DFT results

| formula | system | method | net spin magnetization summed over all Al sites [electrons] | net spin magnetization summed over all N sites [electrons] | net spin magnetization summed over all Sc sites [electrons] |
|---|---|---|---|---|---|
| 2H-AlN | scandium-on-aluminum substitution next to the nitrogen self-interstitial (Sc_Al–N_i), charge state 0, total spin 1/2, point group approx. Cs | r2SCAN on HSE06 geometries | 0.08 | 0.93 | -0.01 |